First-principles data

AM05 gives Cs5F4Br (C2/m) (remark: doubtful) a reciprocal of the direction-averaged inverse hole effective mass of 2.946 mₑ.